DFT results

DFT (PBEsol) predicts that the neutral As vacancy (VAs) (site 3 of 3) in rhombohedral Al7P2As3Sb2 [R3m, no. 160] (56-atom host supercell) has a computed electronic gap between occupied and empty levels of 0.000 eV.
DFT-LDA gives a neutral P-on-Al antisite (site 1 of 4) in Al7PSb6 [I-4m2] (28-atom cell) a computed electronic gap between occupied and empty levels of 0.000 eV.
DFT (PBEsol) predicts that the neutral In vacancy (VIn) (site 4 of 4) in triclinic In4Ga3As7 [P1, no. 1] (28-atom host supercell) has a computed electronic gap between occupied and empty levels of 0.000 eV.
DFT-LDA gives triclinic InAl2AsSb2 [P1, no. 1] a computed electronic gap between occupied and empty levels of 0.161 eV.
SCAN gives a neutral Cu interstitial in GaBAs2 [Fmm2] (32-atom cell) a computed electronic gap between occupied and empty levels of 0.000 eV.
DFT (PBEsol) predicts that an In dopant on a Sn site (InSn) in monoclinic Ag2SnSe3 [Cm, no. 8] (1 of 6 replaced) has a computed electronic gap between occupied and empty levels of 0.000 eV.
r2SCAN meta-GGA predicts that a Re dopant on a Zn site (ReZn) in hexagonal ZnTe [P6_422, no. 181] (1 of 12 replaced) has a computed electronic gap between occupied and empty levels of 0.000 eV.
mBEEF predicts that a Co dopant on a Bi site (CoBi) (next to 6 Te) in trigonal Bi3Te2S [P-3m1, no. 164] (1 of 18 replaced) has a computed electronic gap between occupied and empty levels of 0.000 eV.
HSE06 hybrid DFT predicts that neutral antisite Sb on the In sublattice (SbIn) (site 3 of 3) in tetragonal ordered In0.5Ga0.25Al0.25Sb [P-4m2, no. 115] (32-atom host supercell) has a computed electronic gap between occupied and empty levels of 0.000 eV.
DFT-LDA predicts that trigonal ordered Cd0.75Hg0.25Te [P3m1, no. 156] has a computed electronic gap between occupied and empty levels of 0.090 eV.
HSE06 hybrid DFT gives an As dopant on a S site (AsS) (next to 2 Al) in monoclinic AcAlS3 [C2/m, no. 12] (1 of 18 replaced) a computed electronic gap between occupied and empty levels of 1.263 eV, a total spin moment m_s of the cell of 1 μ_B and a maximum spin magnetic moment on a single atom of 0.305 μ_B.
HSE06 hybrid DFT gives a Ni dopant on a P site (NiP) in enargite-type Cu3PSe4 (1 of 4 replaced) (remark: doubtful: a missing or small moment may come from starting with too little spin, or none) a computed electronic gap between occupied and empty levels of 0.000 eV.
DFT (PBEsol) gives a Ga dopant on a Zn site (GaZn) (site 2 of 3) in trigonal Hg3Zn3S2Se4 [P3m1, no. 156] (1 of 12 replaced) a computed electronic gap between occupied and empty levels of 0.000 eV.
DD-r2SCANH predicts that a P dopant on an In site (PIn) in hexagonal InGaO3 [P6_3/mmc, no. 194] (1 of 8 replaced) has a computed electronic gap between occupied and empty levels of 2.542 eV.
DFT-LDA gives a Bi dopant on a Ge site (BiGe) in orthorhombic SrMgGe [Pnma, no. 62] (1 of 8 replaced) a computed electronic gap between occupied and empty levels of 0.000 eV.
r2SCAN meta-GGA predicts that a Ni dopant on a vanadium site (Ni(V)) (site 1 of 2) in rhombohedral MnV2ZrO6 [R3, no. 146] (1 of 8 replaced) has a computed electronic gap between occupied and empty levels of 0.000 eV.
DFT (PBEsol) gives Mg2Si [Fm-3m] a computed electronic gap between occupied and empty levels of 0.112 eV.
HSEsol predicts that a Sb dopant on a Se site (SbSe) (site 2 of 2) in monoclinic ordered ZnS0.375Se0.25Te0.375 [Pm, no. 6] (1 of 4 replaced) has a computed electronic gap between occupied and empty levels of 0.000 eV.
r2SCAN meta-GGA gives neutral antisite As on the Ca sublattice (AsCa) in orthorhombic CaScAsO [Pmma, no. 51] (32-atom host supercell) a computed electronic gap between occupied and empty levels of 0.000 eV.
DFT-LDA predicts that a Zn dopant on a Ga site (ZnGa) in rhombohedral ordered Ga0.2Al0.8As0.4Sb0.6 [R3m, no. 160] (14.3% Zn substitution) has a computed electronic gap between occupied and empty levels of 0.000 eV.
HSE06 hybrid DFT predicts that an Au dopant on an Ag site (AuAg) in tetragonal BaAgBi [P4/nmm, no. 129] (1 of 8 replaced) has a computed electronic gap between occupied and empty levels of 0.000 eV.
DFT (PBEsol) predicts that a S dopant on a Sb site (SSb) (site 5 of 6) in orthorhombic In3Ga2AlSb6 [Pmm2, no. 25] (1 of 12 replaced) has a computed electronic gap between occupied and empty levels of 0.000 eV.
DD-RSH-CAM gives a neutral V-on-Ag antisite in RbAg2FeV2O8 [P-3] (42-atom cell) (remark: not the ground state) a computed electronic gap between occupied and empty levels of 2.181 eV, a total spin moment m_s of the cell of 15 μ_B and a maximum spin magnetic moment on a single atom of 4.410 μ_B.
GW (G₀W₀@r2SCAN) predicts that a P dopant on a S site (PS) (site 2 of 2) in orthorhombic KHS [Pmc2_1, no. 26] (1 of 8 replaced) has a computed electronic gap between occupied and empty levels of 3.569 eV.
r2SCAN+D3(BJ) gives a neutral Se vacancy (site 1 of 4) in CdZn4Se4Te [Cm] (30-atom cell) a computed electronic gap between occupied and empty levels of 0.116 eV.
HSE06 hybrid DFT predicts that In2Ga2P3Sb [Pm] has a computed electronic gap between occupied and empty levels of 0.084 eV.
DFT-LDA predicts that a N dopant on an O site (NO) (site 3 of 9) in monoclinic K3TaNb2O9 [Pm, no. 6] (1 of 18 replaced) has a computed electronic gap between occupied and empty levels of 0.000 eV.
DFT (PBEsol) gives neutral antisite Ag on the Se sublattice (AgSe) in tetragonal AgGaSe2 [P-4m2, no. 115] (32-atom host supercell) a computed electronic gap between occupied and empty levels of 0.000 eV.
DFT (PBEsol) gives an Ag dopant on a Zn site (AgZn) (site 3 of 3) in trigonal Cd3Zn3S4Te2 [P3m1, no. 156] (1 of 12 replaced) (remark: doubtful: the moment doesn't fit the electron count, so bands are partly filled on this k-mesh) a computed electronic gap between occupied and empty levels of 0.000 eV.
SOGGA11 gives an Ir dopant on an Al site (IrAl) in AlAs (1 of 27 replaced) a computed electronic gap between occupied and empty levels of 0.000 eV.
HSE06 hybrid DFT predicts that a neutral Ga self-interstitial (Ga(i)) in rhombohedral Ga6Ge5 [R-3c, no. 167] (44-atom host supercell) has a computed electronic gap between occupied and empty levels of 0.000 eV.
DFT (PBEsol) predicts that a P dopant on a Cu site (PCu) (site 2 of 2) in kesterite-type Cu2ZnGeTe4 (12.5% P substitution) has a computed electronic gap between occupied and empty levels of 0.000 eV.